DFT results

RPBE ΔSCF on r²SCAN+rVV10 geometries run on bare (010) surface of NiSi (space group Pnma, b < a and b < c), I atom (bonded to Si of the surface) of reacted TiI4 (split into I2Ti (on Ni and Si), I (on Si) and I (on Ni)), surface coverage 0.89 nm⁻² (remark: its lab check passed, but had no case like this; the thin slab distorts; the surface is metastable, as it has a lower form; other products may be lower) finished: core-level I 3d5/2 binding energy (from the Fermi level, calibrated to one measured line) = 619.27 eV
DD-RSH-CAM run on ordered In0.25Al0.75P (space group P-43m, no. 215), Cr at the Al position (Cr(Al)), ordered phase of the alloy (remark: this method missed its lab check on levels) finished: emission width at 300 K (electron capture at charge 0) = 0.29 eV
DFT-r2SCAN run on alpha-Al2O3 (space group R-3c), Mo on Al's site, net spin 3 μB at charge 0 and 2 μB at charge -1 finished: mass-weighted displacement ΔQ between the charge states (0/-1) = 1.38 amu^½ Å, largest displacement of an atom between the charge states (0/-1) = 0.10 Å
LAK on r²SCAN geometries run on amorphous 5:1:3 indium-gallium-zinc oxide, O atom (bonded to 2 In and 1 Zn at 1.89 to 2.10 Å), sample 5, generated by quenching, no defect introduced (remark: such values missed their lab check; a learned potential made the glass; the sign means little, as η is near 1) finished: quadrupole coupling C_Q of ¹⁷O = -2.98 MHz
HSE06-D3(BJ) on r²SCAN+rVV10 geometries run on bilayer of GaSe-type Ga2SSe (S-Ga-Ga-Se from the bottom) on GaSe in AbbA CbbC stacking, stacking notation starts at the bottom, capitals mark anions, common in-plane lattice imposed on the layers (remark: not checked against measurements) finished: electrostatic potential step (vacuum above minus below) = 212.9 mV
DD-r²SCAN run on h-BN (space group P63/mmc, no. 194), vacant N site (Va(N)), μ_tot(q = +1) = 0 μB, μ_tot(q = 0) = 1 μB (remark: other motions may carry the capture; such barriers missed their lab check, and real ones can be far lower) finished: Marcus capture barrier (electron capture at charge +1) = 1.02 eV
DFT-HSE06 run on AlN, Ta interstitial (Ta(i)), Δμi = 0 for all elements, relative to the elemental phases (remark: a lower state may be missing; a hybrid suits this metal reservoir poorly; not checked against measurements) finished: formation energy with Fermi level at valence band top (charge -2) = 22.33 eV
TASK on r²SCAN geometries run on P63mc GaN containing 2.7×10²¹ cm⁻³ of Ca_Ga substitutional defects (6.25% of Ga sites), periodic charge-neutral doping, pristine r2SCAN lattice constants, SOC not included (remark: not checked against measurements; the valence band edge is ill-defined) finished: shift on doping of the lowest level into which the valence band edge splits (minority spin) = -0.098 eV, spectral weight of the lowest level into which the valence band edge splits (minority spin) = 63 %, shift on doping of the second-lowest level into which the valence band edge splits (minority spin) = 0.361 eV, spectral weight of the second-lowest level into which the valence band edge splits (minority spin) = 30 %
RPBE//r²SCAN+rVV10 run on hydroxylated monoclinic-phase ZrO2(-111) at 4.5 bridging OH per nm², reaction O-H* + (O)2Zr(NEtMe)2* → (O)3Zr(NEtMe)* + HNEtMe (later ligand exchange; following O-H* + Zr(NEtMe)4 → O-Zr(NEtMe)3* + HNEtMe and then O-H* + O-Zr(NEtMe)3* → (O)2Zr(NEtMe)2* + HNEtMe; the grafted Zr is bonded to four O of the surface), lateral cell size 1.33 nm² (remark: r2SCAN+rVV10 missed its lab check on barriers; may be largely strain; the path ends above the lowest product, and the step's own rise may be far lower) finished: overall barrier (largest rise from any state to a later one, desorption included) = 0.88 eV
rev-vdW-DF2 run on Al(CH3)3 adsorbed on Al-terminated Al3Ta(110) precovered with 3.6 N(CH3)2 per nm², 1.4 nm² cell (remark: it may split as it lands) finished: Al-C bond length within the adsorbate = 1.97 Å
B3LYP-D4/C-PCM run on cleavage of the Si–O bond in the Hf silicate model cluster SiF3-OHf(OH)3 by aqueous HF, 1 M etchant, 3 more waters treated explicitly, associative channel (remark: this method missed its lab check; the metal has fewer neighbors than in many solids, so may react far more easily than its film; the metal may hold too few waters; forms with a further bridge, which can be much lower, were left out) finished: Gibbs energy rise at 25 °C (between the two points that set ωB97M-V's barrier) = 36.7 kJ/mol
HSE06 on r²SCAN geometries run on amorphous 2:1:3 indium-gallium-zinc oxide, O atom (bonded to 2 In, 1 Ga and 1 Zn; 2.82 Å from the defect) at an O vacancy (charge 0; the missing O was bonded to 2 In and 1 Zn; nearest metals In at 1.7 Å, In at 2.2 Å, Zn at 2.4 Å, In at 3.0 Å and In at 3.1 Å) (remark: such values missed their lab check; a learned potential made the glass; the sign means little, as η is near 1) finished: quadrupole coupling C_Q of ¹⁷O = 3.00 MHz